Formula	System	Functional	Remark	Energy of adsorption, negative when adsorption is favorable [eV]
HfBr4/(2×1)-O/W(110) with half a monolayer of threefold-site O	coverage 0.88 per nm², intact	rev-vdW-DF2	not checked against measurements; partly dissociated, with a bond stretched by over 18%	-2.33